When tetragonal Sn4AgAu15 (space group P4/mmm) is calculated with hybrid DFT (HSE06), the calculated energy band gap is 0.0 eV.
When monoclinic Cu2AgNi (space group P2/m) (+2% (100) biaxial strain, out-of-plane dimension fixed) is calculated with DFT (LDA), the electronic DOS in a window of about ±0.2 eV centered on the Fermi energy is 0.516 states/eV per atom, the mean Fermi speed is 5.062 10⁵ m/s, the E_strained − E_unstrained is 12.44 meV atom⁻¹ and the avg. in-plane stress (+ = tension) is 7.599 GPa.
We ran hybrid DFT (HSE06) on NbWMn4 (space group P-3m1) (+2% biaxial strain in the (0001) plane) and found that its cell volume per atom is 13 Å³/atom.
When AgInTe2 (space group P21) is calculated with evGW0@r²SCAN, the calculated energy band gap is 0.4 eV. Experiment gives AgInTe2 (I-42d) a band gap of 0.99 eV (300 K, indirect, absorption).
When rhombohedral Pb3MnO8 (space group R-3m) is calculated with PBEsol+DMFT, the long-time d-shell moment in the paramagnet (maximum over sites) is 3.036 μB and the max. instantaneous d moment is 3.248 μB.
We ran PBEsol+DMFT on tetragonal Mo3Ti5 (space group P4/mmm) ([001] axis strained by -2.25%, remaining dimensions unchanged) and found that its calculated energy band gap is 0.0 eV. In experiments on unstrained Ti0.625Mo0.375 (alloy, bcc, Im-3m), the band gap is 0 eV (a metal, no gap).
When tetragonal NiWSrAs2 (space group I-4m2) is calculated with HISS, the electronic DOS in a window of about ±0.2 eV centered on the Fermi energy is 0.549 states/eV per atom.
We ran rev-vdW-DF2 on rhombohedral sulfur (-2.25% (11-20) biaxial strain, out-of-plane dimension fixed) and found that its calculated energy band gap is 1.7 eV. As measured, unstrained S (Fddd) has a band gap of 2.5 eV.
When trigonal Fe2RuSr3O9 (space group P-3m1) is calculated with DFT-PBEsol, the a-axis length is 5.448 Å, the lattice parameter c is 6.680 Å, the mass density is 5.993 g/cm^3 and the mean NN distance is 2.083 Å.
When orthorhombic InPd3Ag3Sb (space group Imm2) (+1.2% (010) biaxial strain) is calculated with rev-vdW-DF2, the electronic DOS in a window of about ±0.2 eV centered on the Fermi energy is 0.378 states/eV per atom.
When tetragonal AgCoLa2Mg (space group P4/mmm) is calculated with DFT (r2SCAN), the cell volume per atom is 27 Å³/atom.
We ran hybrid DFT (HSE06) on trigonal HfInNaF6 (space group P312) (+3% (10-10) biaxial strain) and found that its calculated smallest direct gap is 5.738 eV, its E_strained − E_unstrained is 1.898 meV atom⁻¹ and its avg. in-plane stress (+ = tension) is 0.744 GPa.
When orthorhombic HfSr2S4 (space group Pbam) is calculated with PET-OMAD-S (machine-learned potential), the G_VRH is 31.11 GPa, the Young's modulus (Voigt–Reuss–Hill average) is 79.07 GPa, the Hill-averaged Poisson ratio is 0.271, the polycrystalline longitudinal elastic wave velocity v_l is 4.564 km/s, the transverse sound velocity v_t of the polycrystalline aggregate is 2.559 km/s and the Debye temperature derived from elastic moduli is 293.7 K.
When ZnB2SiO6 (space group R-3) is calculated with DFT (r2SCAN), the conduction-band effective mass is 0.66 m0.
When rhombohedral La2MgTe4 (space group R-3m) is calculated with DD-r²SCANH, the calculated smallest direct gap is 2.658 eV.
When Ba2SrSb2 (space group P-3m1) is calculated with DFT-PBEsol, the hole effective mass m_h* harmonically averaged over directions is 0.226 m0.
When monoclinic Al6WTi (space group C2/m) is calculated with DFT-PBEsol, the ΔE_f is -0.3 eV/atom.
When tetragonal Al3Ir8CoTi4 (space group P4/mmm) (at 8 gigapascals) is calculated with DFT (r2SCAN), the net spin moment is 0.2 μB per atom.
We ran optB88-vdW on trigonal Pt2V2Se5Te3 (space group P3m1) (at the lattice parameters of Ta2Pt2Se5Te3) and found that its net spin moment is 0.2 μB per atom.
When rhombohedral InFe6Si (space group R-3m) (at the lattice parameters of Fe6AlSi) is calculated with DFT (LDA), the electronic DOS in a window of about ±0.2 eV centered on the Fermi energy is 0.824 states/eV per atom, the spin polarization P close to the Fermi level is -24.78 % and the maximum site-projected spin moment is 2.424 μB.
We ran HSE06+D3 on trigonal ZrAs2O6F2 (space group P-3m1) (uniaxially strained by -2.4% along [0001]) and found that its calculated energy band gap is 5.8 eV.
We ran DFT-PBEsol on ZrMnGe (space group I4/mmm) (+2.25% uniaxial strain along [001]) and found that its average lateral strain is -0.575 %.
We ran rVV10 on rhombohedral Mg2N (space group R-3m) and found that its electronic DOS in a window of about ±0.2 eV centered on the Fermi energy is 0.297 states/eV per atom and its mean Fermi speed is 5.395 10⁵ m/s.
When rhombohedral TiMn2ZnO6 (space group R3) (+1.5% (0001) biaxial strain, out-of-plane dimension fixed) is calculated with hybrid DFT (HSE06), the hole effective mass m_h* harmonically averaged over directions is 2.786 m0, the maximum site-projected spin moment is 4.357 μB, the E_strained − E_unstrained is 6.680 meV atom⁻¹ and the avg. in-plane stress (+ = tension) is 6.780 GPa.